{"formula": "IrNi₄RuSi₆", "sg": "Pmm2", "xc": "PBEsol", "average DOS within approximately ±0.4 eV of the Fermi level [states/eV per atom]": 0.296, "GH [GPa]": 102.0, "VRH-averaged elastic modulus E [GPa]": 263.7, "ν (Hill average)": 0.292, "vL (polycrystal) [km/s]": 6.566, "aggregate shear-wave velocity VS [km/s]": 3.559}
{"formula": "AgCu₄In₃", "sg": "P3m1", "xc": "PBEsol", "average DOS within approximately ±0.2 eV of the Fermi level [states/eV per atom]": 0.328}
{"formula": "WTiSi2", "sg": "Pmn21", "xc": "TPSS", "average DOS within approximately ±0.2 eV of the Fermi level [states/eV per atom]": 0.448}
{"formula": "Mn₂SbZn₅", "sg": "I4mm", "xc": "PBEsol+DMFT", "remark": "not the ground state", "theoretical bandgap [eV]": 0.0}
{"formula": "AlPbPt₆", "sg": "P4/mmm", "xc": "SCAN", "atomic volume [A^3/atom]": 15}
{"formula": "MnFeCo4Ga2", "sg": "R3m", "case": "R3m order with 75% unlike pairs", "xc": "MACE-MPA-0 (machine-learned potential)", "atomic volume [A^3/atom]": 12}
{"formula": "Bi₂Ga₃P", "sg": "P4/mmm", "xc": "PBEsol", "compression modulus [GPa]": 57}
{"formula": "V2FeCo", "sg": "P4/mmm", "case": "on the lattice of Ti2FeCo", "xc": "PBEsol", "average DOS within approximately ±0.2 eV of the Fermi level [states/eV per atom]": 1.306, "avg. Fermi velocity vF [10⁵ m/s]": 2.025, "spin polarisation in the vicinity of the Fermi level [%]": 61.26, "largest local magnetic moment (spin contribution) [μB]": 1.240, "magnetocrystalline anisotropy energy (MAE, easy axis positive) [meV per atom]": -0.008, "MAE per unit volume (positive for easy-axis anisotropy) [MJ/m³]": -0.098}
{"formula": "BiIn", "sg": "P4/nmm", "case": "-1.2% equibiaxial strain in (100)", "lab value": "unstrained BiIn (tetragonal PbO (B10) type, P4/nmm): c = 4.773 Å (X-ray diffraction)", "xc": "r2SCAN", "lattice parameter c [angstrom]": 5.247, "density ρ [g/cm^3]": 8.628, "⟨dNN⟩ [angstrom]": 3.077, "shortest center-to-vertex distance in the Bi coordination polyhedron [angstrom]": 3.077, "longest Bi–X distance (X = first-shell neighbor) [angstrom]": 3.093, "out-of-plane strain normal to (100) [%]": 1.248}
{"formula": "β-TeO2", "sg": "Pbca", "case": "at 8 GPa", "xc": "r2SCAN+D3(BJ)", "remark": "doubtful: it relaxed to a cell whose proportions differ from the given one's by over 8%", "hole effective mass mh* harmonically averaged over directions [mₑ]": 0.859}
{"formula": "ClF₃H₂K₆", "sg": "Cm", "xc": "r2SCAN-L", "remark": "doubtful: it includes the strain energy of another functional's geometry", "E_form [eV/atom]": -1.8}
{"formula": "Al₆Si₅", "sg": "R-3c", "case": "under uniaxial strain of +2% in the [0001] direction", "xc": "MN12-SX", "theoretical direct band gap [eV]": 1.213, "hole effective mass mh* harmonically averaged over directions [mₑ]": 0.387}
{"formula": "Fe₈GaP₄", "sg": "I4/m", "xc": "MACE-MPA-0 (machine-learned potential)", "frequency of the lowest Γ-point optical mode (negative values denote imaginary frequencies) [cm⁻¹]": 101.5}
{"formula": "InLa₆Pb₂", "sg": "P-62m", "xc": "PBEsol", "compression modulus [GPa]": 46}
{"formula": "Ca₃O₄Pb", "sg": "Pm-3m", "xc": "WC", "elastic stiffness c44 [GPa]": 57.16, "ν (Hill average)": 0.261, "vL (polycrystal) [km/s]": 5.936, "aggregate shear-wave velocity VS [km/s]": 3.374, "θD from elastic constants [K]": 455.6}
{"formula": "C12H14Cl2P2O8", "sg": "P-1", "xc": "rVV10", "remark": "doubtful", "conduction-band effective mass [mₑ]": 2.78}
{"formula": "BaLaMnO₄", "sg": "I4mm", "xc": "PBEsol", "magnetic moment [Bohr magnetons per atom]": 0.6}
{"formula": "Ag₆Si₂Sr", "sg": "P4/mmm", "xc": "r2SCAN", "average DOS within approximately ±0.2 eV of the Fermi level [states/eV per atom]": 0.279, "VRH-averaged elastic modulus E [GPa]": 95.45, "elastic stiffness c11 [GPa]": 136.4, "elastic stiffness c12 [GPa]": 45.95, "elastic stiffness c13 [GPa]": 72.98, "elastic stiffness c44 [GPa]": 49.00}
{"formula": "Co₄FeGa₅", "sg": "P4/mmm", "xc": "r2SCAN+rVV10", "average DOS within approximately ±0.2 eV of the Fermi level [states/eV per atom]": 0.508, "spin polarisation in the vicinity of the Fermi level [%]": 17.35, "largest local magnetic moment (spin contribution) [μB]": 2.629}
{"formula": "NbV₅", "sg": "P-3m1", "xc": "MACE-MPA-0 (machine-learned potential)", "frequency of the lowest Γ-point optical mode (negative values denote imaginary frequencies) [cm⁻¹]": 146.7}
{"formula": "GaIn₃P₃Sb", "sg": "Cm", "xc": "PBEsol", "remark": "without LO-TO splitting", "maximum zone-center phonon frequency (no LO-TO splitting) [cm⁻¹]": 338}
{"formula": "Co₂HfIn₂Ir₂Zr", "sg": "P-4m2", "xc": "MACE-MPA-0 (machine-learned potential)", "compression modulus [GPa]": 171}
{"formula": "AlBGa₃N₅", "sg": "R3m", "xc": "HSE06", "theoretical direct band gap [eV]": 3.848}
{"formula": "AuCo₂Sn₄", "sg": "R-3m", "case": "at 5 GPa", "xc": "r2SCAN", "average DOS within approximately ±0.2 eV of the Fermi level [states/eV per atom]": 0.451}
{"formula": "F₂HTl", "sg": "P6₃/mmc", "xc": "TASK", "theoretical bandgap [eV]": 6.2}
{"formula": "HfTiIr2Co2Ga2", "sg": "P-4m2", "xc": "r2SCAN", "average DOS within approximately ±0.2 eV of the Fermi level [states/eV per atom]": 0.279, "spin polarisation in the vicinity of the Fermi level [%]": 90.52, "largest local magnetic moment (spin contribution) [μB]": 1.294, "orbital magnetic moment of the most magnetic element [μB]": 0.019}
{"formula": "CuF₆KNaRb", "sg": "F-43m", "xc": "LDA", "largest local magnetic moment (spin contribution) [μB]": 1.072}
{"formula": "BeSeTe₂Zn₂", "sg": "Imm2", "xc": "HSE06", "E_form [eV/atom]": -0.6}
{"formula": "CoHf₃Sb₂Zr₃", "sg": "P-62m", "xc": "PET-OMat-S (machine-learned potential)", "elastic stiffness c44 [GPa]": 72.69, "ν (Hill average)": 0.281, "vL (polycrystal) [km/s]": 4.459, "aggregate shear-wave velocity VS [km/s]": 2.460, "θD from elastic constants [K]": 295.6}
{"formula": "C₂₄H₂₀Si", "sg": "P-42₁c", "case": "biaxially strained by +1% in the (110) plane, cell otherwise fixed", "xc": "r2SCAN+D3(BJ)-ATM", "conduction-band effective mass [mₑ]": 1.97}
{"formula": "AgGaMg₂SeTe₃", "sg": "Cm", "xc": "HSE06", "E_form [eV/atom]": -0.8}
{"formula": "Mg5Cu3", "sg": "Cmmm", "xc": "r2SCAN", "average DOS within approximately ±0.2 eV of the Fermi level [states/eV per atom]": 0.294}